Simulation summary

compound  system  method  remark  ¹⁷O quadrupole coupling C_Q (eQV_zz/h) [MHz]  quadrupole asymmetry parameter η
amorphous InGaZnO4  O atom (bonded to 2 In, 1 Ga and 1 Zn; 2.81 Å from the defect) at interstitial H (charge +1; as a hydroxyl; nearest metals Ga at 2.5 Å, In at 2.7 Å, In at 2.8 Å, Ga at 3.1 Å and In at 3.1 Å)  r²SCAN  such values missed their lab check; a learned potential made the glass  2.26  0.58